Simulation summary

DFT-r2SCAN gives an O atom (bonded to 4 In; to 4 In and 1 Zn without the defect; 2.88 Å from the defect) at interstitial H (charge +1; as a hydroxyl; nearest metals Zn at 2.6 Å, Ga at 2.6 Å, Zn at 2.7 Å, In at 2.8 Å and In at 3.2 Å) in amorphous InGaZnO4 (cooled at 3 K/ps) (remark: not checked against measurements; a learned potential made the glass; includes a lasting rearrangement of the glass; without the cell's charged background, about 0.2 eV higher per unit of positive charge; with the core hole its sign may differ) an initial-state O 1s binding-energy shift (relative to its element's mean in the defect-free film) of -0.38 eV and an initial-state O 1s binding-energy shift (relative to the same atom without the defect) of -0.41 eV.